Computed values

compound, symmetry, system, theory, remark, result
adsorbate-free Cu(111), -, "N atom (in C2H6N; bonded to 2 C, and to 2 Cu of the surface) of the adsorbed product of the step SiMe3(NMe2) → SiMe3* + NMe2*, surface concentration Γ = 1.14 nm⁻²", PBEsol ΔSCF on r2SCAN+rVV10 geometries, "its lab check passed, but had no case like this; the product may have lower forms", BE(N 1s) relative to the Fermi edge with single-line experimental calibration 397.86 eV
"BF3 adsorbed on bare CoSi2(111), ending in a Si-Co-Si trilayer", -, "coverage 0.91 per nm², intact", rev-vdW-DF2, "not checked against measurements; at best metastable, as a reacted form is lower in r2SCAN+rVV10", "adsorption energy, defined as E(adsorbate/surface) − E(surface) − E(free adsorbate) -0.20 eV"
amorphous SiO₂ with 4.1 OH/nm², -, "(1-ethyl-1,4-cyclohexadiene)(ethylbenzene)ruthenium adsorbed, surface cell area 1.45 nm², p = 10 Pa", transition-state theory on r2SCAN+rVV10, not checked against measurements; one patch of a glass that a learned potential made; the reference surface relaxed to a lower form; the slab has a lower form, "log10 θeq of the intact molecule at 250 °C, neglecting reactions -3.8"
intermediate formed when IrF₆ undergoes gas-phase ligand exchange with SiH₂I₂ to yield IrF₅I and SiH₂FI, -, "quartet, whose only reacting bonds are the old Ir-F and the new Si-F", r2SCAN-D4//ωB97X-D3(BJ), not checked against measurements; strong spin-orbit coupling is left out, enthalpy relative to the separated reactants at 298 K -28.0 kJ/mol
gaseous IrH2F, -, name: fluorodihydridoiridium, ωB97M-V without VV10//ωB97X-D3(BJ), not checked against measurements, isotropic static electronic polarizability 5.71 Å^3
Cl⁻-induced Al–O bond scission in the Al₂O₃ model cluster Al(OH)₂(H₂O)-OAl(OH)₂(H₂O) in water, -, "extra explicit waters: 3, etchant: 1 M, path: new group binds to the metal first", ωB97M-V/C-PCM//B3LYP-D4, "this method missed its lab check; the change with temperature is unreliable; the metal has fewer neighbors than in many solids, so may react far more easily than its film; the metal may hold too few waters; ωB97M-V's barriers on metals are below measured ones; forms with a further bridge, which can be much lower, were left out", decadic logarithm of the Eyring–Polanyi rate per bond in s⁻¹ at 80 °C with etchant at 1 mol dm⁻³ 7.3
rutile TiO2, P42/mnm, "vacancy of O, charge 0, spin 1, about C1 symmetry, nucleus: O with 3 Ti at 1.87 to 2.03 Å, 2.03 Å from the atom with the most spin, the higher in isotropic coupling's size of 2 such", PBEsol on HSE06 geometries, -, a_iso(¹⁷O) 1.86 MHz; ¹⁷O anisotropic hfi parameter (A∥ − a)/2 -0.82 MHz; ¹⁷O NQCC 1.00 MHz; Voronoi atomic spin population ρ 0.009 electrons
rutile modification of TiO₂, -, "epitaxial (101) film with 25% of the strain needed to match RuO₂, P21/c symmetry", DFT (LDA), not checked against measurements, "ΔE_strain relative to the unstrained structure 0.9 meV per formula unit; average biaxial stress (+ tensile, − compressive) -1.4 GPa; in-plane film strain due to the basal lattice mismatch (positive if tensile) -0.67 %; in-plane epitaxial strain applied through c (positive for tension) 1.35 %"